r²SCAN+rVV10 predicts that Rb₃Cu₂Cl₇ (Ccce) (calculated at 300 K) has a frequency at which the normalised accumulated lattice thermal conductivity for 100 nm crystallites reaches 50% of 33 cm⁻¹ and a frequency at which the normalised accumulated lattice thermal conductivity for 100 nm crystallites reaches 90% of 105 cm⁻¹.
r²SCAN+rVV10 predicts that AgBiO₂ (P2₁/m) (calculated at 600 K) has a frequency at which the normalised accumulated lattice thermal conductivity for 100 nm crystallites reaches 50% of 40 cm⁻¹ and a frequency at which the normalised accumulated lattice thermal conductivity for 100 nm crystallites reaches 90% of 224 cm⁻¹.
DFT-r2SCAN predicts that zirconium pyroarsenate (C2/c) (calculated at 300 K) has a frequency at which the normalised accumulated lattice thermal conductivity for 100 nm crystallites reaches 50% of 73 cm⁻¹ and a frequency at which the normalised accumulated lattice thermal conductivity for 100 nm crystallites reaches 90% of 277 cm⁻¹.
DFT-r2SCAN gives half-Heusler ZrPdPb (calculated at 600 K) a frequency at which the normalised accumulated lattice thermal conductivity for 100 nm crystallites reaches 50% of 61 cm⁻¹ and a frequency at which the normalised accumulated lattice thermal conductivity for 100 nm crystallites reaches 90% of 133 cm⁻¹.